cubic Fe₅Hf (F4̄3m) / DFT (PBEsol) / bulk modulus: 189 GPa
trigonal C₄Nb₂SiTi (P3m1) / PET-OMAD-S (machine-learned potential) / bulk modulus: 186 GPa
Ca3MoO6 (C2/m) / DFT (PBEsol) / bulk modulus: 125 GPa
monoclinic As₂Hg₃In₃PSe₃ (Cm) / DFT (PBEsol) / bulk modulus: 55 GPa
GaAl6As7 (R3m) / PET-OMat-S (machine-learned potential) / bulk modulus: 66 GPa
monoclinic ordered Mg₀.₂₅Cd₀.₂₅Zn₀.₅Se₀.₅S₀.₅ (C2) / DFT (PBEsol) / bulk modulus: 62 GPa
orthorhombic Au₃HfPdSc (Imm2) / PET-OMat-S (machine-learned potential) / bulk modulus: 137 GPa
tetragonal AgHgLiS₄Si (I4̄) / DFT (PBEsol) / bulk modulus: 54 GPa
SrRh3Sn2 (P6mm) / DFT (PBEsol) / bulk modulus: 116 GPa
triclinic BiBr₃CdCl₃Rb (P1) / DFT (PBEsol) / bulk modulus: 12 GPa
cubic Ba₂IrNiO₆ (Fm3̄m) / DFT (r2SCAN) / bulk modulus: 144 GPa
trigonal C₂Si₂VW₃ (P3m1) / DFT (PBEsol) / bulk modulus: 249 GPa
trigonal Al₉Ti₂Y (P3̄m1) / PET-OMAD-S (machine-learned potential) / bulk modulus: 90 GPa
orthorhombic CuSe₃SnY (Ama2) / DFT (r2SCAN) / bulk modulus: 38 GPa
half-Heusler TiIrSb (F-43m) / DFT (PBEsol) / bulk modulus: 173 GPa
tetragonal CuInLa₄ (P4/mmm) / DFT (PBEsol) / bulk modulus: 25 GPa
tetragonal NS₃Y₄ (I4/mmm) / DFT (PBEsol) / bulk modulus: 109 GPa
trigonal ordered K₀.₅Li₀.₅BeAs (P3̄m1) / PET-MAD-S 1.6 (machine-learned potential) / bulk modulus: 49 GPa
hexagonal Be₂Nb (P6/mmm) / HISS / bulk modulus: 175 GPa
monoclinic ordered TiSi₀.₅Ge₀.₅ (P2/m) / hybrid DFT (HSE06) / bulk modulus: 129 GPa
trigonal Al₃AsP₂ (P3m1) / GFN1-xTB (tight binding) / bulk modulus: 69 GPa
orthorhombic Cu₂GeSeTe₂ (Cmc2₁) / PET-OMat-S (machine-learned potential) / bulk modulus: 52 GPa
tetragonal BaCoP₂Rh (I4̄m2) / hybrid DFT (HSE06) / bulk modulus: 100 GPa
cubic CaCoH₆K (F4̄3m) / DFT (PBEsol) / bulk modulus: 41 GPa